Calculated properties

Q: What does HSE06 give for carbon replacing nitrogen (site 2 of 4) in Ga5N4As [R3m] (1 in every 16 substituted) (remark: doubtful)?
A: The substitution energy is 1.13 eV.

Task: estimate the MACE-MPA-0 (machine-learned potential) result for Ga2Ru2La2C [C2/m].
Answer: B_0 74 GPa